At the r2SCAN+rVV10 level, TiPt2Se3Te3 (P3m1) shows a cell volume per atom of 23.8 Å3/atom. According to MACE-MPA-0 (machine-learned potential), trigonal AgAuCe₂Si₂ (P3m1, No. 156) has a cell volume per atom of 22.2 Å3/atom.